Computed values

| formula | symmetry | system | theory | electron affinity χ [eV] | expt. |
|---|---|---|---|---|---|
| ZrO2 (zirconia) | P4_2/nmc, no. 137 | (100)-oriented surface, slab thickness = 9.0 Å | LDA | 2.49 | ZrO2 (phase not stated): electron affinity 2.5 eV |
| GaBaLiP2(100) surface | I-4m2, no. 119 | slab thickness = 7.9 Å | HSE06@PBE | 3.55 | - |
| HfZrO4(100) surface | I-4m2, no. 119 | slab thickness = 8.0 Å | HSE06 | 2.27 | - |
| phenacite-type germanium nitride(0001) surface | - | slab thickness = 7.7 Å | r2SCAN | 4.97 | - |